When the rhombohedral Ba6WO6F6(3-1-21) surface (No. 148) is calculated with r2SCAN+rVV10, the surface energy is 0.54 J/m2.
When the tetragonal Pb15MoS16(110) surface (No. 139) is calculated with r2SCAN+rVV10, the surface energy is 0.40 J/m2.
When the (100) surface of Ba2HfTaO6 (P4/mmm) is calculated with r2SCAN, the surface energy is 1.23 J/m2.
When the monoclinic RbTlTi2O5(001) surface (No. 14) is calculated with r2SCAN, the surface energy is 0.18 J/m2.
We ran r2SCAN+rVV10 on the (011) surface of K2CuVTe4 (Fddd) and found that its surface energy is 0.23 J/m2.
When the (011) surface of AcSBr (Pnma) is calculated with r2SCAN+rVV10, the surface energy is 0.63 J/m2.
We ran r2SCAN+rVV10 on the monoclinic (CO2)(TeF6)2(150) surface (No. 12) and found that its surface energy is 0.12 J/m2.
When the (21-30) surface of C40 TaSi2 (P6422) is calculated with r2SCAN, the surface energy is 2.36 J/m2.
We ran r2SCAN on the tetragonal SrCaO2(001) surface (No. 123) and found that its surface energy is 0.67 J/m2.
We ran r2SCAN+rVV10 on the orthorhombic ThNi3(201) surface (No. 51) (without spin polarization) and found that its surface energy is 2.00 J/m2.
We ran r2SCAN on the rhombohedral Ba3GeO(10-11) surface (No. 148) (remark: perhaps lowered by a distortion) and found that its surface energy is 0.21 J/m2.
We ran r2SCAN+rVV10 on the tetragonal LaCuAs2(102) surface (No. 129) and found that its surface energy is 1.07 J/m2.
When the triclinic Ca8AuTa15O48(-111) surface (No. 1) is calculated with r2SCAN (remark: may be polar), the surface energy is 1.14 J/m2.
We ran r2SCAN+rVV10 on the (001) surface of PtSbAs (Pbca) and found that its surface energy is 1.15 J/m2.
When the tetragonal Ca3Al2Hf2SiO12(001) surface (No. 142) is calculated with r2SCAN (remark: may be polar), the surface energy is 1.93 J/m2.
When the (01-1) surface of LiBaAl3N4 (P-1) is calculated with r2SCAN+rVV10, the surface energy is 1.30 J/m2.
When the monoclinic BaIn4O7(001) surface (No. 15) is calculated with r2SCAN, the surface energy is 0.89 J/m2.
When the orthorhombic CaCu4Al(201) surface (No. 65) is calculated with r2SCAN, the surface energy is 1.32 J/m2.
We ran r2SCAN on the (101) surface of FePd3 (P4/mmm) and found that its surface energy is 1.79 J/m2.
We ran r2SCAN on the tetragonal SnGe3O8(110) surface (No. 113) and found that its surface energy is 1.12 J/m2.
We ran r2SCAN on the (310) surface of Mg2ZnSeS2 (Cmc21) and found that its surface energy is 0.53 J/m2.
We ran r2SCAN on the tetragonal LaCo3Ga4(102) surface (No. 123) and found that its surface energy is 1.35 J/m2.
We ran r2SCAN+rVV10 on the (10-14) surface of TlBa2F5 (R3m) and found that its surface energy is 0.35 J/m2.
We ran r2SCAN+rVV10 on the orthorhombic Ac3Pb4(010) surface (No. 63) (same orientation, cut at a different position) and found that its surface energy is 0.81 J/m2.
When the monoclinic Na6Bi2O(111) surface (No. 15) is calculated with r2SCAN+rVV10, the surface energy is 0.38 J/m2.
When the orthorhombic Ta2WC3(011) surface (No. 62) is calculated with r2SCAN, the surface energy is 2.83 J/m2.
When the rhombohedral Pt2BP7F24(01-11) surface (No. 160) is calculated with r2SCAN+rVV10, the surface energy is 0.11 J/m2.
We ran r2SCAN on the orthorhombic Be3MoN4(120) surface (No. 31) and found that its surface energy is 1.08 J/m2.
When the orthorhombic Li4Sr4Sb3As(001) surface (No. 31) is calculated with r2SCAN+rVV10, the surface energy is 0.84 J/m2.
We ran r2SCAN on the orthorhombic CaLaYO4(101) surface (No. 62) and found that its surface energy is 1.24 J/m2.
We ran r2SCAN on the rhombohedral Pt2Sb3(11-23) surface (No. 148) (remark: perhaps lowered by a distortion) and found that its surface energy is 0.72 J/m2.
When the orthorhombic LuMgAlO4(410) surface (No. 62) is calculated with r2SCAN, the surface energy is 1.70 J/m2.